[DFT-r2SCAN] interstitial H at the coincidence interface of IrAl(110) with O-terminated α-quartz SiO2(0001), most stable site, one solute atom per 1.27 nm², matched at 10:6 surface cells, rotated by 0°, SiO2 strained by 1.4% and -0.6% (remark: an idealized interface, with no sites tried inside the SiO2; the partner has distorted; the host has moments that may be an artifact): shortest H-Ir distance from the solute = 1.57 angstrom, q_Bader of the H solute = -0.05 e, V_Vor(H solute) = 16.4 Å3